Simulation summary

a free-standing (010) film of 6 cation layers cut from monoclinic (P21/c) HfO2, with 2 HCl taken up on each face per 26 Å² cell by PBEsol on r²SCAN+rVV10 geometries (remark: not checked against measurements; sensitive to the arrangement of H) => magnitude of the difference between its faces' vacuum levels 0.00 eV
M-phase (P21/c) ZrO₂ (011) film with 8 layers of metal ions and vacuum on both sides, NH substituted for O on both faces, 1 per face per 38 Å² cell by r²SCAN on r²SCAN+rVV10 geometries (remark: not checked against measurements; sensitive to the arrangement of H) => magnitude of the difference between its faces' vacuum levels 0.00 eV
isolated slab with 6 metal-atom layers built from bulk P42/nmc Hf₀.₅Zr₀.₅O₂ in the (110) orientation, 3 H₂O adsorbed on each side of the slab per 26 Å² cell, Hf and Zr on alternating planes, indexed to a 3.6 × 3.6 × 5.2 Å bulk cell by LDA on r²SCAN+rVV10 geometries (remark: not checked against measurements; some molecules are loosely bound and turn easily; sensitive to the arrangement of H) => magnitude of the difference between its faces' vacuum levels 0.32 eV